First-principles data

compound; space group; theory; volume [Å³/atom]
monoclinic palladium aluminum gallium oxide Pd₃AlGa₂O₆; #12; MACE-MPA-0 (machine-learned potential); 11.7
rhombohedral rubidium tin antimonide RbSnSb; #160; vdW-DF2; 43.5